the gas-phase reaction Al(CH3CH(CH3)O)(N(CH3)2)2 → Al(CH3CH(CH2)O)(N(CH3)2) + HN(CH3)2; ωB97M-V//PBE0-D3(BJ) in PySCF (remark: this method missed its lab check on main-group barriers; the saddle lies below the separated products); activation enthalpy at 298 K (one step) 162.8 kJ/mol
antipolar orthorhombic (Pbca) HfO2 with Si on 6.25% of the cation sites, clamped to the polar phase's (111) plane at +3% biaxial strain, in its own lowest orientation, one quasi-random Hf30Si2O64 cell; HSE06 on r²SCAN+rVV10 geometries (remark: not checked against measurements); calculated band gap (counting any defect levels) 5.51 eV
the aqueous half-reaction [MoO2(OH)2(H2O)] + H⁺ + e⁻ ⇌ [MoO(OH)3(H2O)]; r²SCAN-D4/SMD//B3LYP-D4 with 12 explicit outer waters (remark: the method's mean absolute error on like measurements is 0.30 V); standard reduction potential vs SHE -0.10 V
amorphous InGaZnO4, O atom (neighbours Ga at 2.03 Å (which has 5 O), In at 2.04 Å (4 O), In at 2.22 Å (6 O); 2.34 Å from the defect) at an O vacancy (charge +2; the missing O was bonded to 2 In and 1 Ga; nearest metals In at 2.3 Å, In at 2.5 Å, Ga at 3.0 Å, In at 3.2 Å and Ga at 3.4 Å); HSE06 ΔSCF on r²SCAN geometries (remark: not checked against measurements; a learned potential made the glass; without the cell's charged background, about 0.2 eV higher per unit of positive charge); core-level O 1s binding-energy shift (relative to its element's mean in the defect-free film) 0.33 eV
gas-phase electron-impact dissociative ionization e + ZnClBr → ZnCl⁺ + Br + 2e; CCSD(T)//ωB97X-D3(BJ) (remark: not checked against measurements); thermochemical threshold energy at 0 K 12.80 eV
isolated Ru adatom on Ru(0001) with 0.25 ML of Mn substituted into the surface layer; transition-state theory on RPBE with PBEsol's prefactor (remark: not checked against measurements; the added element's arrangement is assumed); rate per path of hopping in the easiest direction (25 °C) 0.81 s⁻¹; rate per path of hopping in the easiest direction (100 °C) 280 s⁻¹; rate per path of hopping in the easiest direction (250 °C) 220000 s⁻¹; rate per path of hopping in the easiest direction (400 °C) 9e+06 s⁻¹
adsorbed SiH2Cl2 on clean NiAl(110), adsorbed as the whole molecule, 1.08 per square nanometre; rev-vdW-DF2 (remark: partly dissociated, with a bond stretched by over 18%); shortest bond from adsorbate Si to surface Ni 2.27 Å
reaction Ru(Me-amd)2* → Ru(Me-amd)* + Me-amd* on Al-terminated RuAl(100), Me-amd: N,N'-dimethylacetamidinate; harmonic transition-state theory on rev-vdW-DF2 (remark: this method missed its lab check on barriers; the saddle has no imaginary mode on a rigid slab; the saddle is mainly another motion than the bond's breaking); log10 of the forward rate constant in s⁻¹ (200 °C) 0.6; log10 of the forward rate constant in s⁻¹ (300 °C) 3.2; log10 of the forward rate constant in s⁻¹ (400 °C) 4.9; log10 of the backward rate constant in s⁻¹ (300 °C, per site at unit coverages) 1.4